Compound	Space group	System	Functional	Remark	Result
Au3Cu3Sn2	Amm2	-4.5% uniaxial strain along [010], other dimensions held	DFT (r2SCAN)	-	density of states within about 0.2 eV of the Fermi energy 0.245 states/eV per atom; uniaxial stress (tension positive) -6.161 GPa
RuZr3Ni2Si3	P3m1	-	DFT-LDA	doubtful	density of states within about 0.2 eV of the Fermi energy 0.255 states/eV per atom
GeSi2	P-3m1	-1.2% biaxial strain in the (0001) plane	vdW-DF-C09	-	calculated minimum direct energy gap 1.085 eV
Sn2GeS3	P-3m1	-	MACE-MPA-0 (machine-learned potential)	-	minimum optical phonon frequency ω_min at the Γ point (imaginary modes negative) -52.24 cm⁻¹
B2NP	R3m	+3% biaxial strain in the (0001) plane	SevenNet-0 (machine-learned potential)	-	E_strained − E_unstrained 28.25 meV atom⁻¹; half-trace of the in-plane stress tensor (compression negative) 15.80 GPa
skutterudite SrOs4Sb12	-	-	DFT (PBE)	-	formation energy per atom -0.1 eV/atom
ScAl5N6	C2/m	-1% uniaxial strain along [010]	DFT (PBEsol)	-	cell parameter a 5.071 Å; unit-cell edge length b 8.686 Å; unit-cell edge length c 5.067 Å; theoretical density 4.170 g/cm^3; average nearest-neighbor distance ⟨d_NN⟩ 2.003 Å; shortest Sc–X distance (X in the first shell) 2.130 Å
Cu2FeSSe2	P3m1	-	DFT (r2SCAN)	-	density of states within about 0.4 eV of the Fermi energy 0.446 states/eV per atom; degree of spin polarisation around E_F -14.27 %; largest on-site spin moment 2.997 μB
W3MoGe3Si5	Cm	-	SCAN	-	density of states within about 0.4 eV of the Fermi energy 0.138 states/eV per atom
CsAuCuCl3	Ama2	+0.8% uniaxial strain along [100]	DFT (PBE)	-	atomic volume 32 Å³ per atom
LiCuMnO3	C2/m	-	PBE+U	-	largest on-site spin moment 3.800 μB
Ca2MgZn3O6	R3	-	DFT (PBE)	-	cell parameter a 6.011 Å; unit-cell edge length c 16.04 Å; theoretical density 3.935 g/cm^3; average nearest-neighbor distance ⟨d_NN⟩ 2.027 Å; shortest Ca–X distance (X in the first shell) 2.183 Å; longest Ca–X distance (X = first-shell neighbor) 2.508 Å